Calculated properties

Mo on Si's site in 3C-SiC in F-43m (neutral, 2 unpaired electrons, 1e20 defects/cm³) was studied in r2SCAN + T-matrix and Boltzmann transport (remark: this method missed its lab check; leaves out scattering by the defect's spin or reorientation), where its average rate of phonon scattering by defects at 2 THz from bond-stiffness changes alone equals 0.098 ns⁻¹, its average rate of phonon scattering by defects at 3 THz from bond-stiffness changes alone equals 0.55 ns⁻¹, its average rate of phonon scattering by defects at 4 THz from bond-stiffness changes alone equals 2.2 ns⁻¹, its average rate of phonon scattering by defects at 6 THz from bond-stiffness changes alone equals 40 ns⁻¹, its average rate of phonon scattering by defects at 8 THz from bond-stiffness changes alone equals 140 ns⁻¹ and its average rate of phonon scattering by defects at 12 THz from bond-stiffness changes alone equals 46 ns⁻¹. Mo replacing Ga (MoGa) in α-gallium oxide in R-3c (charge +3, no free-carrier scattering, 1e20 defects/cm³) was studied in PBEsol (partly with r2SCAN force constants) + T-matrix and Boltzmann transport (remark: the same calculation in r2SCAN missed its lab check on dopants that give free carriers; the defect's scattering is probably a little low; the change in the bonds probably reaches beyond the atoms calculated), where its average rate of phonon scattering by defects at 1.5 THz from bond-stiffness changes alone equals 5.1 ns⁻¹, its average rate of phonon scattering by defects at 2 THz from bond-stiffness changes alone equals 23 ns⁻¹, its average rate of phonon scattering by defects at 3 THz from bond-stiffness changes alone equals 160 ns⁻¹, its average rate of phonon scattering by defects at 4 THz from bond-stiffness changes alone equals 110 ns⁻¹, its average rate of phonon scattering by defects at 6 THz from bond-stiffness changes alone equals 130 ns⁻¹ and its average rate of phonon scattering by defects at 8 THz from bond-stiffness changes alone equals 140 ns⁻¹.